Simulation summary

| Formula | Space group | System | Method | Remark | Result |
|---|---|---|---|---|---|
| Ge(100)-(2×1), with one SH and one H on each dimer, and every SH on the same side of the row | - | recoil ejection of Ge(SH) from the surface, kick along the outward normal to the group Ge(SH) as a whole, which has 3 Ge-Ge bonds to the surface and whose Ge lies 2.38 Å below the highest atom, 1.28 nm² cell at 0 K | HSE06 on r2SCAN geometries | the same calculation in r2SCAN missed its lab check on differences between elements' cohesive energies | energy to remove a neutral Ge(SH) fragment to infinity without any relaxation 5.09 eV |
| alpha-aluminum(III) oxide | R-3c | N_O–N_O, in its lowest form at each charge | DFT-r2SCAN | the supercell may bias an open shell's anisotropy; not checked against measurements | lowest diagonal component of the elastic dipole tensor in its principal axes, for charge state +1 and a Fermi level at the valence band edge (positive if it swells the crystal) 1.0 eV; intermediate principal value of the elastic dipole tensor (positive = expansive) for charge state +1, Fermi level at the VBM 8.7 eV; highest principal component of the elastic dipole tensor, P_max (charge state +1, Fermi level at the valence band maximum, positive for expansion of the host) 17.2 eV |
| polar orthorhombic (Pca21) HfO2 with Bi on 6.25% of the cation sites and compensating vacancies on 1.56% of the O sites | - | stress-free, one quasi-random Hf30Bi2O63 cell, uniform polarization reversal through the tetragonal structure | r2SCAN+rVV10 | the tetragonal structure is distorted | saddle-point volume per cation site 33.75 Å3; calculated band gap (at the transition state) 2.97 eV |
| peroxide defect formed by hole self-trapping (charge state +2) in amorphous In-Ga-Zn-O (In:Ga:Zn = 1:4:1) | - | on atoms within a few Å of an O site at the top of the valence band, originally bonded to Ga at 1.83 Å, Ga at 1.84 Å, Zn at 1.96 Å, Fermi level at the conduction band minimum, against the perfect film | HISS | a learned potential made the glass; not checked against measurements, and a related check on crystals missed; one site in one model | formation energy in charge state +2 4.62 eV |
| neodymium-doped HfO2 in the polar Pca2_1 phase, Nd on 6.25% of cation sites with compensating V_O on 1.56% of O sites | - | (111) film at 0% biaxial strain, one quasi-random Hf30Nd2O63 cell, single domain, axis 1 the long one and 3 along the polarization as counted from fluorite | DFT-PBEsol | not checked against measurements | elastic stiffness constant C44 85 GPa; elastic stiffness constant C55 79 GPa; elastic stiffness constant C66 115 GPa |
| amorphous MoO3 with 4.1 OH per nm² (a model of molybdenum's native oxide) | - | reaction O-H* + Hf(NMe2)4 → O-Hf(NMe2)3* + HNMe2 (Hf(NMe2)4 = tetrakis(dimethylamido)hafnium) at a full inhibitor layer of acetic acid (bound by AcOH + OH* → C2H3O2* + H2O; 4.1 per nm²), less one molecule per cell,, 1.46 nm² cell, gas at 10 Pa | transition-state theory on HSE06-D3(BJ)//r2SCAN+rVV10 | not checked against measurements; a structure isn't fully relaxed; from a constrained structure, not a true saddle; its electronic state is in doubt; one patch of a glass that a learned potential made; the reference layer relaxed to a lower form; the true top may be higher; with estimated vibrations | log10 of the net rate per site in s⁻¹ at 150 °C, for this reaction in the absence of competing ones 4.1; log10 of the net rate per site in s⁻¹ at 250 °C, for this reaction in the absence of competing ones 4.1; log10 of the net rate per site in s⁻¹ at 350 °C, for this reaction in the absence of competing ones 4.0 |
| nickel monoaluminide | Pm-3m | surface step running in the [011] direction on the (100) facet with aluminum termination, unreconstructed, one layer high, from the vicinal (5 -1 1) surface with terraces 10.1 Å wide, third lowest-energy edge termination in PBEsol at midway chemical potentials, whose least coordinated atom is Al with 4 neighbours, with 1 more Al atom per period than the crystal and its terraces would have | DFT-PBEsol | - | reduction in step energy per period due to relaxation 115 meV; total coordination deficit per step period relative to the terraces (r_cut = 2.98 Å) 12; translational period parallel to the ledge 4.05 angstrom; step height 2.86 angstrom |
| a-Al2O3/a-InGa3Zn2O8 interface with a nearby oxygen vacancy | - | 6.5 Å into the amorphous InGa3Zn2O8 from interface 2, at a site bonded to 1 Ga + 2 In + 1 Zn | DFT-HSE06 | one site in one model; the glass itself may hold the carrier; a nearby site is lower; a lower state of another sort isn't counted; not converged with the cell's size; a lower structure may be missing; this method missed its lab check | trap energy ET − EV for the +2/0 transition, with respect to the a-InGa3Zn2O8 valence band 2.75 eV; thermodynamic transition level (+2/0), energy below the conduction band minimum of amorphous InGa3Zn2O8 0.11 eV; trap energy ET − EV for the +2/0 transition, with respect to the a-Al2O3 valence band 2.34 eV; thermodynamic transition level (+2/0), energy below the conduction band minimum of amorphous Al2O3 3.10 eV |
| wurtzite GaN co-doped with Zn (8.33% of cation sites) and Ta (4.17% of cation sites) | - | stress-free, one quasi-random Ga42Zn4Ta2N48 cell | DFT-PBEsol | not checked against measurements | squared thickness-mode coupling factor k_t² 1.8 % |
| Cu2La | P6/mmm | r2SCAN structure | r2SCAN + spin-orbit coupling + Boltzmann transport with a constant mean free path | the same calculation in r2SCAN missed its lab check; the mean Hall coefficient's sign depends on the scattering that is assumed | ordinary Hall coefficient R0 at 295 K in a weak field parallel to a (negative for electron-like carriers) 0.286 ×10⁻¹⁰ m³/C; initial slope dρ_H/dB of the ordinary Hall resistivity at 295 K for B ∥ c (negative if electron-like) 0.015 ×10⁻¹⁰ m³/C; directionally averaged low-field Hall coefficient R0 at T = 295 K 0.195 ×10⁻¹⁰ m³/C |
| monoclinic zirconium(IV) oxide | P21/c | Rh_Zr, net spin 2 μB at charge +1 and 1 μB at charge 0 | r2SCAN + one-dimensional multiphonon theory with HSE06 coupling | the host also self-traps holes; from an extrapolated curve; such values missed their lab check badly, and real capture can be far faster | σp(T = 300 K) for direct multiphonon capture of a hole at a defect of charge 0 2.2e-15 cm² |
| CoSi2(111) (bare, Si-Co-Si termination) | - | surface Si atom (bonded to 3 Co and 3 Si, and to F of the adsorbate; level with the adsorbate-free surface's top heavy atom) beside reacted BF3 (split into BF2 (on Co) and F (on Si)), coverage 0.91 per nm² | PBEsol ΔSCF on r2SCAN+rVV10 geometries | its lab check passed, but had no case like this; other products may be lower | Fermi-referenced Si 2p3/2 XPS binding energy calibrated to a single measured peak 99.85 eV; Si 2p3/2 CLS relative to the substrate component 0.28 eV |